Simulation summary

With DFT-PBE, we obtain for GaAlO$_3$ (Cm, #8) (remark: doubtful: it includes the strain energy of another functional's geometry) an E$_f$ of -2.37 eV per atom.
With PET-OMAD-S (machine-learned potential), we obtain for Al3PAsSb (P3m1) an E$_f$ of -0.32 eV per atom.
Calculations on ordered Sn$_{0.25}$Ge$_{0.75}$Se$_{0.5}$S$_{0.5}$ (Pm, #6) (1/1 superlattice) with DFT-PBEsol yield a mean atomic volume of 22.2 Å^3/atom.
Calculations on InBN$_2$ (P3m1, #156) with PET-OMAD-S (machine-learned potential) yield an E$_f$ of 0.05 eV per atom.